Calculated properties

Within DFT (r2SCAN), SrPbHfTiO6 (space group I-4) is found to have a maximum zone-centre phonon frequency ω_max of the modelled cell of 819.0 cm^-1.
Within MACE-MPA-0 (machine-learned potential), ordered GeZr0.5Ti0.5O3 (space group I4mm) is found to have a maximum zone-centre phonon frequency ω_max of the modelled cell of 845.0 cm^-1.